First-principles data

With HSE06 hybrid DFT, we obtain for Nb on Mg's site in MgO [Fm-3m] (charge 0, spin 3/2, about Oh symmetry) a net spin on all the Mg atoms of 0.15 electrons, a net spin on all the Nb atoms of 2.20 electrons and a net spin on all the O atoms of 0.65 electrons.